Calculations on L21 TiCu2Al (uniaxial ε_[110] = +3%, ε⊥ = 0) with vdW-DF2 yield a DOS within ~0.2 eV of EF of 0.505 states/eV per atom, a mean magnitude of the group velocity on the Fermi surface of 4.255 10⁵ m/s, an E_strained − E_unstrained of 7.356 meV/atom and a uniaxial stress (tension positive) of 5.384 GPa.

With HLE17, we obtain for Cr2AlB (P63/mmc) a DOS within ~0.2 eV of EF of 0.871 states/eV per atom.

Calculations on Ti2SSe3 (#6) (-3% strain applied along the [100] axis) with r²SCAN+D3(BJ) yield a DOS within ~0.2 eV of EF of 0.194 states/eV per atom, an E_strained − E_unstrained of 2.618 meV/atom and a uniaxial stress (tension positive) of -1.304 GPa.

Calculations on Sc4ZrN4 (#87) with r²SCAN yield a DOS within ~0.2 eV of EF of 0.316 states/eV per atom.

With HSE06, we obtain for LaAgAs (#187) a DOS within ~0.2 eV of EF of 0.603 states/eV per atom and a mean magnitude of the group velocity on the Fermi surface of 4.069 10⁵ m/s.

Calculations on Eu2Pd4AsP3 (#38) with optB86b-vdW+U yield a DOS within ~0.2 eV of EF of 0.389 states/eV per atom, a spin polarization P close to the Fermi level of 3.66 % and a highest spin moment of any atom of 6.693 Bohr magnetons.

Calculations on RhCuGa2 (#119) with SCAN+rVV10 yield a DOS within ~0.2 eV of EF of 0.228 states/eV per atom and a mean magnitude of the group velocity on the Fermi surface of 8.277 10⁵ m/s.

With r²SCAN, we obtain for ZrSe (P4/nmm) (on the lattice of ZrS) a DOS within ~0.2 eV of EF of 0.619 states/eV per atom.

Calculations on Zr2Mo3Al (#166) (constrained to the Zr2V3Al lattice) with PBEsol yield a DOS within ~0.2 eV of EF of 0.712 states/eV per atom, a free-carrier plasma energy averaged over all directions of 5.327 eV, an unscreened plasma energy in the basal plane of 5.962 eV, an orientation-averaged ρλ product of 9.691 10⁻¹⁶ Ω m² and a (ρλ)_ab of 7.873 10⁻¹⁶ Ω m².

Calculations on Al2Y (#139) (constrained to the Mg2Y lattice) with PBEsol yield a DOS within ~0.2 eV of EF of 0.909 states/eV per atom and a mean magnitude of the group velocity on the Fermi surface of 4.901 10⁵ m/s.

With HSE12s, we obtain for L10 VPt (+3% biaxial strain parallel to (100)) a DOS within ~0.2 eV of EF of 0.477 states/eV per atom, a mean magnitude of the group velocity on the Fermi surface of 6.499 10⁵ m/s, an E_strained − E_unstrained of 48.14 meV/atom and an average in-plane normal stress (+ tensile, − compressive) of 17.57 GPa.

Calculations on Zr3AgZn2 (P4/mmm) with HISS yield a DOS within ~0.2 eV of EF of 0.569 states/eV per atom.

With TPSS, we obtain for Nb2Mo4IrPt (#6) a DOS within ~0.2 eV of EF of 1.135 states/eV per atom.

Calculations on NbAu4 (#87) (-1.6% strain applied along the [001] axis) with vdW-DF-cx yield a DOS within ~0.2 eV of EF of 1.002 states/eV per atom, an E_strained − E_unstrained of 1.393 meV/atom and a uniaxial stress (tension positive) of -0.924 GPa.

With PBEsol, we obtain for MoRu5 (#189) a DOS within ~0.2 eV of EF of 0.796 states/eV per atom, a free-carrier plasma energy averaged over all directions of 5.807 eV, an unscreened plasma energy in the basal plane of 5.963 eV, a Drude plasma frequency for light polarized along c of 5.482 eV, an orientation-averaged ρλ product of 7.625 10⁻¹⁶ Ω m² and a (ρλ)_ab of 7.266 10⁻¹⁶ Ω m².

With mBEEF, we obtain for Hf3Ge (Pm-3m) a DOS within ~0.2 eV of EF of 0.841 states/eV per atom and a mean magnitude of the group velocity on the Fermi surface of 3.966 10⁵ m/s.

With r²SCAN, we obtain for hexagonal Pd2Ge (-1% biaxial strain parallel to (0001)) a DOS within ~0.2 eV of EF of 0.208 states/eV per atom, an E_strained − E_unstrained of 1.407 meV/atom and an average in-plane normal stress (+ tensile, − compressive) of -1.460 GPa.

Calculations on Sc2SnSb (R-3m) with mBEEF yield a DOS within ~0.2 eV of EF of 0.396 states/eV per atom and a mean magnitude of the group velocity on the Fermi surface of 5.871 10⁵ m/s.

With r²SCAN, we obtain for YMn2Pb2 (#139) (remark: not the ground state) a DOS within ~0.2 eV of EF of 0.361 states/eV per atom, a spin polarization P close to the Fermi level of -25.44 % and a highest spin moment of any atom of 4.188 Bohr magnetons.

Calculations on Ru3Pd3Ge2Si (#38) with r²SCAN yield a DOS within ~0.2 eV of EF of 0.610 states/eV per atom.

With HSE06, we obtain for Lu4O (#221) a DOS within ~0.2 eV of EF of 1.020 states/eV per atom.

Calculations on Ti3Co2Ir3 (#189) (-2.4% strain applied along the [0001] axis) with AM05 yield a DOS within ~0.2 eV of EF of 0.999 states/eV per atom.

With SCAN, we obtain for RbSrMg4 (#216) (constrained to the BaSrMg4 lattice) (remark: doubtful) a DOS within ~0.2 eV of EF of 0.783 states/eV per atom.

With BEEF-vdW, we obtain for VAuGa (#189) (remark: not the ground state) a DOS within ~0.2 eV of EF of 1.038 states/eV per atom, a spin polarization P close to the Fermi level of 74.56 % and a highest spin moment of any atom of 2.187 Bohr magnetons.